First-principles data

According to ωB97X-D3(BJ), gaseous SeCl(OSiMe3)⁺ (doublet, cation of: chloro(trimethylsiloxo)selenium) has a Se-Cl distance of 2.091 Å, a Se-O distance of 1.656 Å and a Cl-Se-O angle of 106 degrees.